First-principles data

Calculations on an H atom (neighbours Zn at 1.65 Å (which has 3 O), Ga at 1.73 Å (3 O); nearest O at 2.48 and 2.84 Å) at an O vacancy holding one H (charge 0; as H on metal; the missing O was bonded to 2 Ga and 1 Zn; nearest metals Ga at 1.7 Å, Ga at 1.8 Å, Zn at 2.0 Å, Zn at 3.8 Å and In at 3.8 Å) in InGaZnO₄ in the amorphous phase with HSE06 on r2SCAN geometries (remark: a learned potential made the glass; it may ionize in a larger cell; this form is never the stable one in HSE06) yield a s-projected atomic spin population (PAW sphere) of 0.059 electrons.